Calculated properties

CoNiAl4 [R-3m]
functional: PBE
DOS near EF (about ±0.2 eV): 0.537 states/eV per atom

CdI2-type FeI2
functional: rev-vdW-DF2
DOS near EF (about ±0.2 eV): 1.105 states/eV per atom
⟨vF⟩: 1.005 10⁵ m/s
spin polarization near the Fermi level: -96.90 %
largest atomic spin magnetic moment: 3.360 μ_B
observed: ordered moment = 3.7 μB (CdI2 type, for Fe)

Ce2CuS4 [I4/mmm]
functional: r2SCAN
DOS near EF (about ±0.2 eV): 0.983 states/eV per atom
spin polarization near the Fermi level: 90.62 %
largest atomic spin magnetic moment: 0.833 μ_B

Si2CGe [Cm], (010)-plane biaxial strain: -1%
functional: rSCAN
remark: doubtful: the k-mesh, or the interpolation on it, may be too coarse
DOS near EF (about ±0.2 eV): 0.123 states/eV per atom

Al4NbRu5 [P4/m]
functional: PBEsol
DOS near EF (about ±0.2 eV): 0.568 states/eV per atom

VWCr2N2 [P4mm]
functional: PBEsol
remark: doubtful
DOS near EF (about ±0.2 eV): 0.473 states/eV per atom

omega-phase Hf
functional: rSCAN
DOS near EF (about ±0.2 eV): 0.698 states/eV per atom

Al2Pt [P4/mmm]
functional: SCAN
DOS near EF (about ±0.2 eV): 0.394 states/eV per atom
⟨vF⟩: 8.501 10⁵ m/s

CaNi2P2 [I4/mmm], uniaxial [001] strain of +3.6%, laterally clamped
functional: WC
DOS near EF (about ±0.2 eV): 0.473 states/eV per atom

Li2MgIn [Fm-3m]
functional: PBEsol
DOS near EF (about ±0.2 eV): 0.300 states/eV per atom
⟨vF⟩: 10.12 10⁵ m/s
direction-averaged Drude plasma frequency: 6.631 eV
bulk resistivity × MFP, directional mean: 11.27 10⁻¹⁶ Ω m²

TaNbCr3Mn [R3m]
functional: PBE
DOS near EF (about ±0.2 eV): 1.391 states/eV per atom

Pd [Fm-3m]
functional: PW91
DOS near EF (about ±0.2 eV): 2.241 states/eV per atom
⟨vF⟩: 2.683 10⁵ m/s
Hill-averaged shear modulus GH: 43.97 GPa
isotropic Young's modulus in the Voigt–Reuss–Hill (VRH) scheme: 121.4 GPa
c11: 197.7 GPa
c12: 155.2 GPa
observed: shear modulus = 43.44 GPa (fcc (A1)), Young's modulus = 117 GPa (cold worked), C11 = 234.1 GPa, C12 = 176.04 GPa (single crystal, 300 K)

alpha-MnAs [P63/mmc]
functional: PBE
DOS near EF (about ±0.2 eV): 0.677 states/eV per atom
⟨vF⟩: 3.479 10⁵ m/s
spin polarization near the Fermi level: -20.92 %
largest atomic spin magnetic moment: 2.964 μ_B
observed: ordered moment = 3.4 μB (NiAs type, for Mn)

NbSF2 [P4/mmm], (001)-plane biaxial strain: -4.5%
functional: PBE
DOS near EF (about ±0.2 eV): 0.382 states/eV per atom
⟨vF⟩: 5.769 10⁵ m/s

ZrTiSiGe [Pm], (001)-plane biaxial strain: +1.5%
functional: PBE
DOS near EF (about ±0.2 eV): 0.275 states/eV per atom

TaNb3C2N2 [R-3m]
functional: LDA
DOS near EF (about ±0.2 eV): 0.408 states/eV per atom

Co2Ni2GeSi3 [Pm], in the Co2Pt2GeSi3 lattice
functional: r2SCAN
DOS near EF (about ±0.2 eV): 0.311 states/eV per atom

L10 PtZn [P4/mmm], (001) plane strained biaxially by +1%, remaining dimensions unchanged
functional: revPBE
DOS near EF (about ±0.2 eV): 0.219 states/eV per atom
⟨vF⟩: 11.03 10⁵ m/s

B2 CoGa [Pm-3m], (001)-plane biaxial strain: -4.5%
functional: PBEsol
DOS near EF (about ±0.2 eV): 0.486 states/eV per atom
⟨vF⟩: 4.223 10⁵ m/s
strain energy: 16.80 meV/atom
average in-plane normal stress (+ tensile, − compressive): -5.805 GPa

Sc2RuFeO6 [R3]
functional: WC
DOS near EF (about ±0.2 eV): 0.514 states/eV per atom
spin polarization near the Fermi level: 57.97 %
largest atomic spin magnetic moment: 3.561 μ_B

1T-TaSe2 [P-3m1]
functional: r2SCAN+rVV10
DOS near EF (about ±0.2 eV): 0.519 states/eV per atom
⟨vF⟩: 5.197 10⁵ m/s

cubic SrNbO3
functional: LDA
DOS near EF (about ±0.2 eV): 0.239 states/eV per atom

Pd3Zn [R-3m]
functional: LDA
DOS near EF (about ±0.2 eV): 0.768 states/eV per atom
⟨vF⟩: 4.108 10⁵ m/s

TiRhAl2 [I4/mmm]
functional: LDA
DOS near EF (about ±0.2 eV): 0.990 states/eV per atom
⟨vF⟩: 2.038 10⁵ m/s
spin polarization near the Fermi level: 69.83 %
largest atomic spin magnetic moment: 0.954 μ_B

NbTiSiGe [Pm], on the lattice of ZrTiSiGe
functional: r2SCAN+rVV10
DOS near EF (about ±0.2 eV): 0.566 states/eV per atom

WHfCSi [R3m], in the WTiCSi lattice
functional: r2SCAN+rVV10
DOS near EF (about ±0.2 eV): 0.480 states/eV per atom
⟨vF⟩: 4.246 10⁵ m/s

Zr2NbN3 [P-3m1], (11-20) plane strained biaxially by +3.6%, remaining dimensions unchanged
functional: PBE
DOS near EF (about ±0.2 eV): 0.411 states/eV per atom
strain energy: 53.02 meV/atom
average in-plane normal stress (+ tensile, − compressive): 18.93 GPa

Ga3AlNAs3 [Cm]
functional: PBE+D3(BJ)
remark: doubtful
DOS near EF (about ±0.2 eV): 0.046 states/eV per atom

InS [Fm-3m], in the InSe lattice
functional: revPBE+D3(BJ)
DOS near EF (about ±0.2 eV): 0.541 states/eV per atom
⟨vF⟩: 7.059 10⁵ m/s

C15 SrPd2
functional: PBE
DOS near EF (about ±0.2 eV): 0.462 states/eV per atom

ZrTe2 [P-3m1], at 2 GPa
functional: LDA
DOS near EF (about ±0.2 eV): 0.347 states/eV per atom
⟨vF⟩: 5.856 10⁵ m/s

MoCoNi [P3m1]
functional: r2SCAN
DOS near EF (about ±0.2 eV): 1.245 states/eV per atom
⟨vF⟩: 3.192 10⁵ m/s
spin polarization near the Fermi level: -30.87 %
largest atomic spin magnetic moment: 1.744 μ_B